DFT results

Formula  Symmetry  Case  Functional  Remark  E − E_bulk per atom at 0 K [eV per atom]  Effective surface energy γ_eff at 0 K (excess energy per nominal area) [J/m²]
AlSc  Pm-3m  freestanding nanowire (growth direction [100], diameter 1.32 nm), Al₁₂Sc₁₂ per period, 24 atoms in total  r²SCAN  not checked against measurements; magnetic here, unlike the bulk, perhaps spuriously  0.559  1.54
Cu2Al3  P-3m1  free-standing 1.06 nm diameter [2-1-10] nanowire, 25 atoms per repeat, as Al15Cu10  PBEsol on rescaled r2SCAN geometries  not checked against measurements; run without spin, though it may be magnetic  0.557  1.63